Computed values

| Formula | Space group | System | Method | Remark | Result |
|---|---|---|---|---|---|
| sphalerite zinc monoselenide | - | C-on-Se substitution, in the q = -2 charge state | PBEsol | - | isotropic on-site force constant of C 16.2 eV/Å² |
| wurtzite ZnO | P63mc | interstitial C, charge +1, 1 unpaired electron | HSE06 | from a small supercell, whose images affect the defect strongly; rough, as an atom is too loosely held to be harmonic | smallest eigenvalue of the on-site force-constant matrix of C 4.2 eV/Å²; middle eigenvalue of the on-site force-constant matrix of C 10.0 eV/Å²; C self-force constant along the stiffest principal axis 83.9 eV/Å² |
| cubic indium monophosphide | F4̄3m | C interstitial, in the q = +2 charge state | r2SCAN | - | smallest eigenvalue of the on-site force-constant matrix of C 1.6 eV/Å²; middle eigenvalue of the on-site force-constant matrix of C 1.6 eV/Å²; C self-force constant along the stiffest principal axis 54.4 eV/Å² |